{"formula": "AlAs", "sg": "F-43m", "case": "in biaxial tension in (111), equal strains in the plane, free along its normal", "xc": "PBEsol", "remark": "not checked against measurements", "theoretical biaxial strength at the first true-stress peak [GPa]": 13.8, "biaxial ε_eng at σ_peak [%]": 22}